DFT results

Crystal  Case  Functional  Remark  Result
post-reaction complex of the ligand exchange TaH(CH₃O)₄ + AlH₃ → TaH₂(CH₃O)₃ + AlH₂(CH₃O) in the gas phase  multiplicity = 1  ωB97X-D3(BJ)  -  ΔS(298 K, 1 bar) relative to separated reactants -165.9 J/(mol K); r(O–Al) for the extra bond linking the two reactants 1.83 Å; Mayer bond order of the additional O–Al bond between the two reactants 0.65; Hirshfeld fragment charge (first reactant) 0.12 e
product-side complex of the gas-phase protolysis Sb(N(CH₃)₂)3 + CH₃OH = Sb(N(CH₃)₂)2(CH₃O) + HN(CH₃)₂  multiplicity = 1  ωB97X-D3(BJ)  -  ΔS(298 K, 1 bar) relative to separated reactants -148.9 J/(mol K); Hirshfeld fragment charge (first reactant) 0.11 e
reactant complex (RC) of the protolysis Ta(CH₃)Cl₂F₂(g) + HF(g) → TaCl₂F₃(g) + CH₄(g)  multiplicity = 1  ωB97X-D3(BJ)  -  ΔS(298 K, 1 bar) relative to separated reactants -141.6 J/(mol K); Hirshfeld fragment charge (first reactant) -0.11 e
product complex of the gas-phase ligand exchange Ni(acac)2 + Al(CH3)2Cl → Ni(acac)Cl + Al(acac)(CH3)2  triplet; acac: acetylacetonate  ωB97X-D3(BJ)  a ground state's spin is unsure  ΔS(298 K, 1 bar) relative to separated reactants -209.6 J/(mol K)
the reactant complex of the gas-phase protolysis W((CH3)3CN)2(N(CH3)2)2 + N2H4 → W((CH3)3CN)2(N(CH3)2)(NH2NH) + HN(CH3)2  singlet  ωB97X-D3(BJ)  -  ΔS(298 K, 1 bar) relative to separated reactants -155.9 J/(mol K); Hirshfeld fragment charge (first reactant) 0.04 e
precursor complex in the gas-phase ligand metathesis of NiCl₂ with GeH₄ giving NiHCl and GeH₃Cl  triplet state  ωB97X-D3(BJ)  -  ΔS(298 K, 1 bar) relative to separated reactants -103.1 J/(mol K); r(Ni–Ge) for the extra bond linking the two reactants 2.77 Å; Mayer bond order of the additional Ni–Ge bond between the two reactants 0.25; Hirshfeld fragment charge (first reactant) -0.20 e; spin density summed over the first reactant's atoms 1.92
intermediate of the gas-phase reaction Hf(CH3O)(MeCp)2(CH3) + HOSiH2OSiH2OH → Hf(OSiH2OSiH2OH)(CH3O)(MeCp)2 + CH4  singlet, whose only reacting bonds are the old H-O and the new H-C, off the path; path: direct proton transfer from the second OH; second reactant: a molecular model of a pair of neighbouring silanols; surface modeled: silica  ωB97X-D3(BJ)  -  ΔS(298 K, 1 bar) relative to separated reactants -184.5 J/(mol K); r(Hf–O) for the extra bond linking the two reactants 1.99 Å; Mayer bond order of the additional Hf–O bond between the two reactants 0.89; Hirshfeld fragment charge (first reactant) 0.38 e
product complex of the gas-phase abstraction Ir(Me-amd)(CO)2 + NH2 → Ir(CH3NC(CH3)NCH2)(CO)2 + NH3  doublet; Me-amd: N,N'-dimethylacetamidinate  ωB97X-D3(BJ)  -  ΔS(298 K, 1 bar) relative to separated reactants -171.2 J/(mol K); r(Ir–N) for the extra bond linking the two reactants 2.18 Å; Mayer bond order of the additional Ir–N bond between the two reactants 0.48; Hirshfeld fragment charge (first reactant) -0.14 e; spin density summed over the first reactant's atoms 0.97
the reactant complex of the gas-phase abstraction Co(tmeda)Cl2 + Cl → Co(CH3N(CH2)CH2CH2N(CH3)CH3)Cl2 + HCl  triplet; tmeda: tetramethylethylenediamine  ωB97X-D3(BJ)  -  ΔS(298 K, 1 bar) relative to separated reactants -151.6 J/(mol K); r(Co–Cl) for the extra bond linking the two reactants 2.22 Å; Mayer bond order of the additional Co–Cl bond between the two reactants 0.88; Hirshfeld fragment charge (first reactant) 0.27 e; spin density summed over the first reactant's atoms 1.90
prereaction complex for the insertion AlH(CH₃)₂(g) + SiHCl(g) → AlH(SiHClCH₃)(CH₃)(g)  multiplicity = 1  ωB97X-D3(BJ)  -  ΔS(298 K, 1 bar) relative to separated reactants -168.0 J/(mol K); r(Al–Cl) for the extra bond linking the two reactants 2.27 Å; Mayer bond order of the additional Al–Cl bond between the two reactants 0.65; r(H–Si) for the extra bond linking the two reactants 1.63 Å; Mayer bond order of the additional H–Si bond between the two reactants 0.60; Hirshfeld fragment charge (first reactant) 0.04 e